Calculated properties

When substitutional vanadium on the Ge site in Ca2Ge7O16 (P-4b2) (4g position, fractional coordinates 0.37, 0.87, 0, growth environment where the defect forms most readily) is calculated with r2SCAN with HSE06 band edges, the formation energy with Fermi level in mid gap is 0.41 eV. We ran r2SCAN with HSE06 band edges on Cl on O's site in Ba4Sn3O10 (I4/mmm) (site 4e at 0 0 0.21, in the growth that favours it most) (remark: further charges may be stable) and found that its formation energy with Fermi level in mid gap is 0.31 eV. When the point defect Cl_O in tribarium silicate (I4/mcm) (4c position, (x, y, z) = (0, 0, 0), growth chemical potentials minimizing the defect's E_form) is calculated with r2SCAN with HSE06 band edges (remark: further charges may be stable), the formation energy with Fermi level in mid gap is 0.51 eV. We ran r2SCAN+rVV10 with HSE06 band edges on the point defect S_i in Sr3Te2S (I4/mmm) (under the most favorable growth conditions for the defect) (remark: further charges may be stable) and found that its formation energy with Fermi level in mid gap is 0.76 eV.